First-principles data

B transport along the (11-21)/[1-100] symmetric tilt grain boundary in hexagonal close-packed Ru; RPBE (remark: the same calculation in r2SCAN missed its lab check); relative energy of substitutional B, referenced to the most stable B state there 0.38 eV; energy of interstitial B above the most favourable B configuration there 0.00 eV
B diffusion along the Σ7 (321)[-111] symmetric tilt grain boundary in fcc Ir; RPBE (remark: the same calculation in r2SCAN missed its lab check); relative energy of substitutional B, referenced to the most stable B state there 0.93 eV; energy of interstitial B above the most favourable B configuration there 0.00 eV